Simulation summary

Cu at the Ga site of silica chabazite containing 4 Ge by PBE-D4 → binding of CO 125 kJ/mol, binding of N2 49.1 kJ/mol, binding of CO2 37.1 kJ/mol, largest sphere that passes 3.0 Å